{"formula": "Zr2O", "sg": "P-3m1, #164", "xc": "DFT (PBEsol)", "density of states within about 0.2 eV of the Fermi level [states/eV per atom]": 0.335, "mean Fermi velocity [10⁵ m/s]": 4.595, "shear modulus (Hill average) [GPa]": 89.46, "Young's modulus (Hill average) [GPa]": 229.1, "elastic constant C11 [GPa]": 307.6, "elastic constant C12 [GPa]": 95.17}
{"formula": "Zn4As", "sg": "Pm-3m, #221", "xc": "vdW-DF-cx", "density of states within about 0.2 eV of the Fermi level [states/eV per atom]": 0.363}
{"formula": "FePtNi2", "sg": "P4/mmm, #123", "xc": "rSCAN", "density of states within about 0.2 eV of the Fermi level [states/eV per atom]": 0.579, "spin polarisation near the Fermi level [%]": -52.27, "largest spin moment on one atom [μB]": 3.287}
{"formula": "famatinite-type Cu3AsSe4", "xc": "hybrid DFT (HSE06)", "density of states within about 0.2 eV of the Fermi level [states/eV per atom]": 0.056}
{"formula": "Cu5Zn2Ga", "sg": "I4/mmm, #139", "xc": "v2-sregTM", "density of states within about 0.2 eV of the Fermi level [states/eV per atom]": 0.283}
{"formula": "Zr2TiWSi4", "sg": "Pm, #6", "case": "+2.25% biaxial strain in the (001) plane", "xc": "DFT (r2SCAN)", "density of states within about 0.2 eV of the Fermi level [states/eV per atom]": 0.525, "energy relative to the unstrained cell [meV/atom]": 14.24, "mean in-plane stress, positive in tension [GPa]": 6.146}
{"formula": "YPt2Sn", "sg": "P6_3/mmc, #194", "case": "+3% uniaxial strain along [1-100], other dimensions held", "xc": "DFT (r2SCAN)", "density of states within about 0.2 eV of the Fermi level [states/eV per atom]": 0.430, "energy relative to the unstrained cell [meV/atom]": 12.30, "uniaxial stress, positive in tension [GPa]": 6.220}
{"formula": "Pt3Ag5", "sg": "R-3m", "xc": "hybrid DFT (HSE06)", "remark": "doubtful", "density of states within about 0.2 eV of the Fermi level [states/eV per atom]": 0.281}
{"formula": "MgLa2TaO6", "sg": "R-3, #148", "xc": "LAK", "remark": "doubtful: a missing or small moment may come from starting with too little spin, or none", "density of states within about 0.2 eV of the Fermi level [states/eV per atom]": 0.405}
{"formula": "CuBi", "sg": "Pmma", "xc": "vdW-DF2", "density of states within about 0.2 eV of the Fermi level [states/eV per atom]": 0.348}
{"formula": "MnPt6In", "sg": "P4/mmm", "xc": "DFT (PBEsol)", "density of states within about 0.2 eV of the Fermi level [states/eV per atom]": 0.769, "spin polarisation near the Fermi level [%]": 15.00, "largest spin moment on one atom [μB]": 3.624, "magnetocrystalline anisotropy (positive for an easy axis) [meV/atom]": -0.029, "magnetocrystalline anisotropy per volume (positive for an easy axis) [MJ/m³]": -0.309, "orbital moment of the most magnetic element [μB]": 0.034}
{"formula": "CrRuFe2P4", "sg": "Pm, #6", "xc": "LAK", "density of states within about 0.2 eV of the Fermi level [states/eV per atom]": 0.288, "spin polarisation near the Fermi level [%]": -32.10, "largest spin moment on one atom [μB]": 1.609}